DFT results

PBEsol+DMFT gives orthorhombic CaMnO2 (space group Pmmm) (periodic 3/3 multilayer) a largest long-lived d-shell local moment in the paramagnetic state of 4.864 μB and a largest instantaneous d-shell magnetic moment of 4.878 μB.

PBEsol+DMFT predicts that tetragonal TaPd (space group P4/nmm) has a largest long-lived d-shell local moment in the paramagnetic state of 0.000 μB, a largest instantaneous d-shell magnetic moment of 0.820 μB and a quasiparticle mass enhancement of 1.008.

PBEsol+DMFT gives tetragonal NiPdSi (space group P4/nmm) a largest long-lived d-shell local moment in the paramagnetic state of 0.017 μB, a largest instantaneous d-shell magnetic moment of 0.955 μB and a quasiparticle mass enhancement of 1.096.

PBEsol+DMFT predicts that hexagonal PdPtSi (space group P6_3mc) has a largest long-lived d-shell local moment in the paramagnetic state of 0.015 μB, a largest instantaneous d-shell magnetic moment of 0.746 μB and a quasiparticle mass enhancement of 1.013.

PBEsol+DMFT predicts that tetragonal RhAl4 (space group I4/m) has a largest long-lived d-shell local moment in the paramagnetic state of 0.052 μB, a largest instantaneous d-shell magnetic moment of 1.154 μB and a quasiparticle mass enhancement of 1.032.

PBEsol+DMFT predicts that orthorhombic InCrFBrCl (space group Pmm2) (periodic 2/2 multilayer) has a largest long-lived d-shell local moment in the paramagnetic state of 3.919 μB and a largest instantaneous d-shell magnetic moment of 3.954 μB.

PBEsol+DMFT gives cubic MnCo2Ge (space group Fm-3m) a largest long-lived d-shell local moment in the paramagnetic state of 3.370 μB and a largest instantaneous d-shell magnetic moment of 3.554 μB.

PBEsol+DMFT predicts that orthorhombic CrRu2ZnGa (space group Pmmn) (periodic 2/2 multilayer) has a largest long-lived d-shell local moment in the paramagnetic state of 1.181 μB, a largest instantaneous d-shell magnetic moment of 2.344 μB and a quasiparticle mass enhancement of 2.041.